Nb solute in ScAl (Pm-3m, #221) (element-rich limits at μi = μi(pure element) or where a vacancy formation energy reaches zero, other compounds neglected) was studied in PBEsol on r²SCAN geometries (remark: the same calculation in r2SCAN missed its lab check; this route is in doubt), where its equilibrium Ea for Sc-vacancy-assisted diffusion from the ground-state site, Sc-rich equals 4.60 eV, its equilibrium activation energy for diffusion by the Al vacancy mechanism, relative to its most stable site (Sc-rich limit) equals 3.48 eV, its equilibrium activation energy for diffusion by the Sc vacancy mechanism, relative to its most stable site (Al-rich limit) equals 2.03 eV and its equilibrium Ea for Al-vacancy-assisted diffusion from the ground-state site, Al-rich equals 4.64 eV.
2H-WSe2 (P63/mmc) with Ru on 4.17% of the W sites (6.7×10²⁰ cm⁻³) (bulk layered crystal, periodic array of neutral dopants, at the undoped r2SCAN+rVV10 lattice, site symmetry mm2, no spin-orbit coupling) was studied in HSE06 on r²SCAN+rVV10 geometries (remark: not checked against measurements; another form is close in energy, and other methods may prefer it), where its valence band edge shift due to doping (lowest split component) equals -0.119 eV, its Bloch spectral weight of the lowest level of the split VBM equals 77 %, its energy shift upon doping of the second-lowest component of the split valence band maximum equals 0.276 eV and its spectral weight w of the second-lowest-lying state split from the VB edge equals 16 %.
Within HISS, V_N + H near the SiO2/GaN(1-100) interface (in the GaN, 0.5 Å away from interface 1) (remark: one site in one model; the defect moves or rebonds away from this site; includes a wider rearrangement of the stack; its depth differs with its charge; not checked against measurements) is found to have an energy of reaction for passivation, with the atomic chemical potential fixed by H2 molecules and EF at the centre of the GaN band gap (negative if energy is released) of -0.58 eV.
Within HSE06 hybrid DFT, Fe_Ga-H complex near the a-SiO2/a-InGaZnO4 interface (2.6 Å deep in a-InGaZnO4, measured from interface 1) (remark: one site in one model; not checked against measurements) is found to have a dissociation energy for release of a free H atom, defect charge q = +1 in both initial and final states of 4.83 eV, a dissociation energy for release of a free H atom, defect charge q = 0 in both initial and final states of 2.46 eV, an Eb(H) at EF = midgap of a-InGaZnO4 (vs. free H atom, Eb > 0 means bound) of 4.28 eV and an Eb(H) at EF = EC of a-InGaZnO4 (vs. free H atom, Eb > 0 means bound) of 2.97 eV.
An O atom (of a hydroxyl; neighbours Ga at 1.85 Å (which has 4 O), Zn at 2.20 Å (4 O), In at 2.22 Å (5 O); H at 1.015 Å; 1.01 Å from the defect) at interstitial H (charge +1; as a hydroxyl; nearest metals Ga at 2.5 Å, In at 2.7 Å, Zn at 2.7 Å, Zn at 2.7 Å and Zn at 2.9 Å) in amorphous multicomponent oxide with In, Ga and Zn cations in a mole ratio of 1:1:2 (1 eV broadening applied, energy calibrant: measured ZnO peak) was studied in LAK with a full core hole on r²SCAN geometries (remark: such values missed their lab check; a learned potential made the glass), where its X-ray absorption onset E_onset at the O K edge (0.25 Mb criterion) equals 533.38 eV, its intensity-weighted mean energy of the O K-edge absorption (528–548 eV) equals 539.96 eV and its photon energy hν of the single maximum in the O K-edge photoabsorption cross-section equals 539.4 eV.
A Zr atom (bonded to 1 H at 2.05 Å and 6 O at 2.05 to 2.42 Å; bonded to the added H; 1.4 Å into the orthorhombic Hf0.5Zr0.5O2 from the interface) at an O vacancy with added H (charge +1; 0.4 Å into the orthorhombic Hf0.5Zr0.5O2 from the interface) in a stack of orthorhombic Hf0.5Zr0.5O2(100) on amorphous SiO2 was studied in r²SCAN ΔSCF on HSE06 geometries (remark: atoms' shifts narrowly missed their lab check; one small model of the interface; the alloy is an ordered stand-in; includes a wider rearrangement of the stack), where its ΔEB(Zr 3d) relative to the mean defect-free o-Hf0.5Zr0.5O2 line equals 0.59 eV.
Within RPBE on r²SCAN+rVV10 geometries, one Re atom on free-standing monolayer 1H-MoS2 with O in place of both S atoms of one column (remark: not checked against measurements; a trap on the path costs more to leave) is found to have a barrier to cross the sheet from its landing position of 1.84 eV.
Within HISS, Zn_Al near the a-Al2O3/a-InGa3Zn2O8 interface (within a-InGa3Zn2O8, 0.2 Å beyond interface 1, first shell of 5 O) (remark: one site in one model; involves a charge at which the stack's own anions bond to each other; the same calculation in HSE06 missed its lab check) is found to have a defect level (+1/-1) above EV of a-InGa3Zn2O8 of 1.56 eV.